B substituting for Si at the Σ9 (221)[1-10] symmetric tilt grain boundary in fluorite CoSi2, substituting for Si 1.9 Å from the boundary plane, one solute atom per 1.27 nm²
functional: r²SCAN
remark: not checked against measurements
E_seg vs. substitutional solute in bulk CoSi₂ (E_seg < 0: segregation favored): -0.47 eV